Computed values

We ran HSE06-D3(BJ)//r2SCAN+rVV10 on the etch step (*Si)2(*SiH)SiH + F2(g) → (*Si)2SiHF + *SiHF (F2 breaking the Si-Si dimer bond; doped with As; As in place of a subsurface Si, two bonds from the site) on Si(100)(2×1) with two H atoms per dimer (one on each Si) (1.18 nm² surface cell) (remark: a state is metallic, and so sensitive to the k-mesh; for very heavy doping, and the dopant's effect is uncertain by about 0.1 eV; its electronic state is in doubt; its k-points omit Γ, so the gap may be too wide) and found that its computed post-step slab gap (thin slab, incl. surface states, free of gaseous products) is 0.04 eV.
When the reaction O-Sn(iPr)(NMe2)2* + NH3 → O-Sn(iPr)(NH2)(NMe2)* + HNMe2 (co-reactant's ligand exchange; following O-H* + Sn(iPr)(NMe2)3 → O-Sn(iPr)(NMe2)2* + HNMe2; the grafted Sn is bonded to one O of the surface) on α-cristobalite SiO2(101) with a single-silanol surface concentration of 4.9 × 10¹⁴ cm⁻² (1.63 nm² supercell) is calculated with HSE06-D3(BJ)//r2SCAN+rVV10 (remark: the saddle covers only part of the step), the computed E_LUMO − E_HOMO of the thin slab in the TS configuration (surface states counted) is 3.83 eV.